Q: What does r2SCAN+rVV10 with HSE06 band edges give for MgPd (111)/Sr₃P₄ (010) (remark: this method failed a lab check: a barrier's change between two metals on one substrate)?
A: The electron barrier is 0.61 eV and the hole barrier is 0.89 eV.

As measured, Au on HfO2 has a Schottky barrier for electrons of 3.7 eV (ALD film on (100) Si, internal photoemission).
Q: What does r2SCAN+rVV10 with HSE06 band edges give for Au (111)/tetragonal HfO₂ (001) (remark: this method failed a lab check: a barrier's change between two metals on one substrate)?
A: The electron barrier is 2.24 eV and the hole barrier is 4.06 eV.

Task: estimate the r2SCAN+rVV10 with HSE06 band edges result for Ti (0001)/CdZnTe₂ (100) [zincblende (110)] (remark: this method failed a lab check: a barrier's change between two metals on one substrate).
Answer: electron barrier 0.83 eV and hole barrier 0.70 eV

Task: estimate the r2SCAN with HSE06 band edges result for a Bi/SiGe (110) stack.
Answer: electron barrier 0.74 eV and hole barrier 0.30 eV

Task: estimate the r2SCAN+rVV10 with HSE06 band edges result for LaRu₂ (110)/ScAuSn (110) (remark: this method failed a lab check: a barrier's change between two metals on one substrate).
Answer: electron barrier 0.30 eV and hole barrier -0.14 eV

Task: estimate the r2SCAN with HSE06 band edges result for Be on 3C-SiC(001) (remark: this method failed its lab check).
Answer: electron barrier 0.01 eV and hole barrier 2.21 eV

Q: What does r2SCAN+rVV10 with HSE06 band edges give for NbB₂ (101̄1)/CuGaTe₂ (110) (remark: this method failed a lab check: a barrier's change between two metals on one substrate)?
A: The electron barrier is 0.76 eV and the hole barrier is 0.44 eV.

Q: What does r2SCAN with HSE06 band edges give for Zr2Rh on AlGaN2(0001) (remark: this method failed its lab check)?
A: The electron barrier is 1.08 eV and the hole barrier is 3.11 eV.

Task: estimate the r2SCAN with HSE06 band edges result for an YZn/3C-SiC (100) stack (remark: this method failed its lab check).
Answer: electron barrier 0.46 eV and hole barrier 1.76 eV

Q: What does r2SCAN with hybrid band edges give for an a-Ta₀.₆Ti₀.₄O₂.₃ gate dielectric on Si (remark: a learned potential made the glass; this method failed its lab check)?
A: The electron barrier is 0.389 eV and the hole barrier is 3.796 eV.

Q: What does r2SCAN with hybrid band edges give for an a-Mg₀.₅Si₀.₅O₁.₂₉N₀.₁₄ gate dielectric on ML WS₂ (remark: a learned potential made the glass; this method failed its lab check)?
A: The electron barrier is 1.965 eV and the hole barrier is 2.645 eV.

Q: What does r2SCAN+rVV10 with HSE06 band edges give for Nb (110)/Ti-terminated PbTiO₃ (100)?
A: The electron barrier is 0.20 eV.

Task: estimate the r2SCAN with HSE06 band edges result for a TiAl/AlN (0001̄) stack (remark: this method failed its lab check).
Answer: electron barrier 0.56 eV and hole barrier 5.05 eV

Q: What does r2SCAN with HSE06 band edges give for an YIr/GaAs (100) stack (remark: this method failed its lab check)?
A: The electron barrier is 0.38 eV and the hole barrier is 0.85 eV.

Q: What does r2SCAN+rVV10 with HSE06 band edges give for In (101)/polar orthorhombic hafnia-type ZrO₂ (110)?
A: The electron barrier is 1.76 eV.

Experiment gives Pd on SiC (4H) a Schottky barrier for electrons of 1.18 eV (film, (0001) face, n-type, as deposited, non-ideal diode (ideality factor 1.35), C-V).
Task: estimate the r2SCAN with HSE06 band edges result for Pd on 4H-SiC(0001) (remark: this method failed its lab check).
Answer: electron barrier 1.56 eV and hole barrier 1.58 eV